First-principles data

At the r2SCAN+rVV10 level, a 6-atom Mg cluster on Al(111) (lowest flat-lying form) shows a shortest Mg-Mg distance in the cluster of 3.04 Å, a minimum distance to surface Al atoms of 2.79 Å, a cluster net spin magnetic moment from Hirshfeld analysis of 0.0 μ_B and an adhesion energy of the cluster to the support, without cluster relaxation energy (positive = attractive) of 7.49 eV.

At the r2SCAN+rVV10 level, a 3-atom magnesium nucleus on the clean TiC(100) surface (lowest heaped or upright form) shows a shortest Mg-Mg distance in the cluster of 2.85 Å, a minimum distance to surface C atoms of 2.15 Å, a cluster net spin magnetic moment from Hirshfeld analysis of 0.0 μ_B and an adhesion energy of the cluster to the support, without cluster relaxation energy (positive = attractive) of 3.75 eV.

At the r2SCAN+rVV10 level, Mg_3/β-Si3N4(10-10), NH2 density 4.5 nm⁻², NH density 4.5 nm⁻² (lowest heaped or upright form) shows a shortest Mg-Mg distance in the cluster of 3.02 Å, a minimum distance to surface N atoms of 2.20 Å, a sum of the Bader charges of the cluster atoms of 0.27 e, a cluster net spin magnetic moment from Hirshfeld analysis of 0.0 μ_B and an adhesion energy of the cluster to the support, without cluster relaxation energy (positive = attractive) of 1.42 eV.

At the r2SCAN+rVV10 level, Pt(111)-supported Mg6 cluster (lowest flat-lying form) (remark: the program warned about an electronic state) shows a shortest Mg-Mg distance in the cluster of 3.16 Å, a minimum distance to surface Pt atoms of 2.52 Å, a sum of the Bader charges of the cluster atoms of 7.39 e, a cluster net spin magnetic moment from Hirshfeld analysis of 0.0 μ_B and an adhesion energy of the cluster to the support, without cluster relaxation energy (positive = attractive) of 17.78 eV.

According to r2SCAN+rVV10, a 3-atom Mg cluster on bare GaAs(110) (lowest heaped or upright form) has a shortest Mg-Mg distance in the cluster of 2.87 Å, a minimum distance to surface Ga atoms of 2.74 Å, a sum of the Bader charges of the cluster atoms of 1.86 e, a cluster net spin magnetic moment from Hirshfeld analysis of 0.0 μ_B and an adhesion energy of the cluster to the support, without cluster relaxation energy (positive = attractive) of 3.00 eV.

At the r2SCAN+rVV10 level, a 2-atom Mg cluster on monolayer 1T-PtSe2 (lowest flat-lying form) shows a shortest Mg-Mg distance in the cluster of 2.97 Å, a minimum distance to surface Se atoms of 2.68 Å, a cluster net spin magnetic moment from Hirshfeld analysis of 0.0 μ_B and an adhesion energy of the cluster to the support, without cluster relaxation energy (positive = attractive) of 1.96 eV.